Calculated properties

formula; case; theory; remark; result
gaseous 2,2,6,6-tetramethyl-3,5-heptanedione (enol) (Hthd); C atom (bonded to H and 2 C), isolated molecule; r²SCAN+rVV10; -; "C–H bond length 1.08 Å; minimum C–C bond length 1.37 Å; maximum bond distance r_max(C–C) 1.43 Å"
Mo(110), with half a layer of O in threefold hollows (2×1); "C atom (bonded to H, C and N; one of 2 alike) of intact adsorbed imidazole, coverage 0.89 per nm²"; r²SCAN+rVV10; at best metastable, as a reacted form is lower; "C–H bond length 1.08 Å; bond length d(C-C) 1.36 Å; C–N bond length 1.39 Å; height relative to the topmost heavy atom of the surface before adsorption 1.7 Å"
bare (10-10) facet of hexagonal wurtzite ZnO; "C atom (in C4H12HfN2; bonded to 3 H and N; C-N 1.46 Å) of the adsorbed product of the step Hf(NMe2)3* → Hf(NMe2)2* + NMe2* (earlier: Hf(NMe2)4 dissociates at its bond to NMe2), coverage 0.75 × 10¹⁴ cm⁻²"; r²SCAN+rVV10; the product may have lower forms; "C–H bond length 1.10 Å; height relative to the topmost heavy atom of the surface before adsorption 2.7 Å"
bare monoclinic HfO2(-111); "C atom (in C2H6N; bonded to 3 H and N; C-N 1.45 Å) of reacted SiMe2(NMe2)2 (split into C4H12NSi (on Hf and O) and C2H6N (on Hf)), coverage 0.76 per nm²"; r²SCAN+rVV10; other products may be lower; "C–H bond length 1.10 Å; height relative to the topmost heavy atom of the surface before adsorption 1.5 Å"